First-principles data

When Ag8Al3 [C2/m] is calculated with MS1, the volume is 16.3 Å³/atom.

When Ga3Al2N2Sb3 [Cm] is calculated with r2SCAN, the volume is 20.1 Å³/atom.

We ran PBEsol on Ba₂RuO₂Se₂ [No. 12] and found that its volume is 21.3 Å³/atom.

We ran MACE-MPA-0 (machine-learned potential) on Pd₃Au [No. 139] and found that its volume is 16.2 Å³/atom.

We ran r2SCAN on CsRhSe₂ [No. 164] and found that its volume is 25.8 Å³/atom.

When Sc₈Se₆TeS₅ [No. 10] is calculated with HSE06+D3, the volume is 23.9 Å³/atom.

When Cd₂HgTe₃ [No. 44] is calculated with r2SCAN+D3(BJ)-ATM, the volume is 34.8 Å³/atom.

When WMoPd4 [P4/mmm] is calculated with PET-OMat-S (machine-learned potential), the volume is 15.3 Å³/atom.

We ran PBEsol on SrMg₂Pt [No. 160] and found that its volume is 25.6 Å³/atom.

We ran PBEsol on Zn₄Ga₆Al₅In [No. 12] and found that its volume is 16.8 Å³/atom.

When Nb2V3Ru [Cmmm] is calculated with r2SCAN, the volume is 14.8 Å³/atom.

When TiRu2Si [Fm-3m] is calculated with r2SCAN, the volume is 13.2 Å³/atom.